First-principles data

Calculations on a neutral strontium-site vacancy in ordered Ba0.5Sr0.5F2 (R-3m) (24-atom cell, from the pure elements) with DFT (PBE) yield a formation energy of 13.36 eV.
With DFT (PBE), we obtain for neutral antisite tin on the hafnium sublattice in Ba3Hf2SnO9 (P-3m1) (30-atom cell, from the pure elements) (remark: doubtful) a formation energy of 6.03 eV.